First-principles data

Li<sub>6</sub>Mg<sub>3</sub>Ga (space group P2<sub>1</sub>/m) was studied in r2SCAN, where its magnetization M equals 0.00 Bohr magnetons per atom.

Within r2SCAN, BaAu<sub>2</sub>SiSe<sub>4</sub> (space group I222) is found to have a magnetization M of 0.00 Bohr magnetons per atom.

Ca2FeO3Cl (space group P4/nmm) was studied in r2SCAN, where its magnetization M equals 0.00 Bohr magnetons per atom.

Within r2SCAN, calciotantite (CaTa<sub>4</sub>O<sub>11</sub>) is found to have a magnetization M of 0.00 Bohr magnetons per atom.

Within r2SCAN, LaCu<sub>3</sub>Si<sub>2</sub> (space group C2/m) is found to have a magnetization M of 0.00 Bohr magnetons per atom.

Within r2SCAN, BaMg<sub>2</sub>Cl<sub>6</sub> (space group P-31m) is found to have a magnetization M of 0.00 Bohr magnetons per atom.

Within r2SCAN, Cs<sub>5</sub>Bi<sub>2</sub> (space group Ibam) is found to have a magnetization M of 0.14 Bohr magnetons per atom.

Within r2SCAN, CaZn2BeO4 (space group I-42m) is found to have a magnetization M of 0.00 Bohr magnetons per atom.

Within r2SCAN, Ca<sub>2</sub>GaSi<sub>3</sub> (space group Imm2) is found to have a magnetization M of 0.00 Bohr magnetons per atom.

Within r²SCAN+rVV10, epsilon-dititanium nitride (space group P4<sub>2</sub>/mnm) is found to have a magnetization M of 0.00 Bohr magnetons per atom.

Within r2SCAN, WMo<sub>2</sub>MnB<sub>4</sub> (space group Imm2) is found to have a magnetization M of 0.00 Bohr magnetons per atom.

Nb4Fe2N (space group Fd-3m) was studied in r2SCAN, where its magnetization M equals 0.69 Bohr magnetons per atom.

Within HSE06+D3, ScSbS<sub>3</sub> (space group Pnma) is found to have a magnetization M of 0.00 Bohr magnetons per atom.

TlScMo2O8 (space group P-3m1) was studied in r2SCAN, where its magnetization M equals 0.00 Bohr magnetons per atom.

Zr<sub>6</sub>CN<sub>2</sub> (space group P4<sub>2</sub>/mnm) was studied in r2SCAN, where its magnetization M equals 0.00 Bohr magnetons per atom.

Sr<sub>3</sub>SbN (space group P6<sub>3</sub>/mmc) was studied in r²SCAN+rVV10, where its magnetization M equals 0.00 Bohr magnetons per atom.